DFT results

HSEsol+SOC gives a (110)-oriented Rh3NbTi2 surface (space group P4/mmm) (8.2 Å slab) (remark: doubtful: it includes the strain energy of another functional's geometry) a surface energy per unit area of 2.32 J/m2.
GGA-PBEsol predicts that a (001)-oriented Al4RhY2Ge2 surface (space group I4/mmm) (9.8 Å slab) has a surface energy per unit area of 1.09 J/m2.
LDA predicts that a (010)-oriented PdPtSi2 surface (space group Pmc21) (6.0 Å slab) (remark: doubtful: it includes the strain energy of another functional's geometry) has a surface energy per unit area of 2.46 J/m2.
r2SCAN+SOC gives a (11-20)-oriented Zn2TlCsSb2 surface (space group P-3m1) (4.5 Å slab) (remark: doubtful: it includes the strain energy of another functional's geometry) a surface energy per unit area of 0.35 J/m2.
GGA-PBEsol gives a (100)-oriented InRh8 surface (space group I4/mmm) (8.1 Å slab) a surface energy per unit area of 2.62 J/m2.
SevenNet-0 (machine-learned potential) gives the (11-20) surface of Ir2BiO6 (space group P-31m) (7.9 Å film) (remark: not the ground state) a surface energy per unit area of 0.92 J/m2.
LDA predicts that a (100)-oriented Ti5Sb surface (space group Cmmm) (12.0 Å slab) (remark: doubtful: it includes the strain energy of another functional's geometry) has a surface energy per unit area of 1.86 J/m2.
r²SCAN gives the (110) surface of Cd2OSe (space group I-42d) (5.9 Å film) a surface energy per unit area of 0.55 J/m2.
GGA-PBEsol gives the (10-10) surface of ScZr8 (space group P6/mmm) (14.9 Å film) a surface energy per unit area of 1.97 J/m2.
GGA-PBEsol gives a (100)-oriented Zn5SSe2Te2 surface (space group I-4m2) (4.1 Å slab) a surface energy per unit area of 0.31 J/m2.
GAM gives a (010)-oriented Zn3SeTe2 surface (space group Cc) (18.8 Å slab) (remark: doubtful: it includes the strain energy of another functional's geometry) a surface energy per unit area of 0.23 J/m2.
GGA-PBEsol gives a (001)-oriented Ni4Nb surface (space group Imma) (18.3 Å slab) a surface energy per unit area of 2.56 J/m2.
LDA gives a (010)-oriented ZnMg2O3 surface (space group Ama2) (7.9 Å slab) (remark: doubtful: it includes the strain energy of another functional's geometry) a surface energy per unit area of 0.92 J/m2.
r²SCAN predicts that a (001)-oriented MoZnO4 surface (space group P2/c) (7.3 Å slab) has a surface energy per unit area of 1.03 J/m2.
r²SCAN gives the (11-20) surface of IrCo4Ni2 (space group R3m) (6.3 Å film) a surface energy per unit area of 2.41 J/m2.
PET-MAD-S 1.6 (machine-learned potential) predicts that a (010)-oriented AuY6Se5 surface (space group C2/m) (18.2 Å slab) has a surface energy per unit area of 0.82 J/m2.
vdW-DF3-opt1 predicts that a (100)-oriented NiNbGe surface (space group Pnma) (6.2 Å slab) (remark: doubtful: it includes the strain energy of another functional's geometry) has a surface energy per unit area of 2.88 J/m2.
r²SCAN predicts that the (101) surface of Sc2Rh4Pt2B (space group I4/mmm) (4.6 Å film) has a surface energy per unit area of 2.09 J/m2.
r²SCAN predicts that a (101)-oriented HgAg2Br4 surface (space group I-42m) (16.1 Å slab) has a surface energy per unit area of 0.11 J/m2.
vdW-DF2 predicts that a (001)-oriented orthorhombic ZrCaO3 surface (space group Pnma) (5.6 Å slab) (remark: doubtful: it includes the strain energy of another functional's geometry) has a surface energy per unit area of 1.15 J/m2.
MS2 gives the (001) surface of YScN2 (space group I41/amd) (11.6 Å film) (remark: doubtful: it includes the strain energy of another functional's geometry) a surface energy per unit area of 1.21 J/m2.
SG4 gives a (010)-oriented Pt3S2Se2Te2 surface (space group Cm) (3.8 Å slab) (remark: doubtful: it includes the strain energy of another functional's geometry) a surface energy per unit area of 0.51 J/m2.
r²SCAN predicts that a (010)-oriented TaAs2 surface (space group C2/m) (8.4 Å slab) has a surface energy per unit area of 1.77 J/m2.
r²SCAN predicts that a (100)-oriented TiZrSb2 surface (space group P21) (11.0 Å slab) has a surface energy per unit area of 1.11 J/m2.